## film of hexagonal Nb₃Se₄(101̄0) on cubic Rb₂Te(110)
r2SCAN+rVV10 results
shortest interatomic distance across the interface: 3.22 Å
dipole-induced potential shift at the interface: 1.69 eV